DFT results

rhombohedral ordered In0.75Ga0.25P0.25Sb0.75 in R3m, No. 160
functional: PET-OMat-S (machine-learned potential)
E_form: -0.11 eV per atom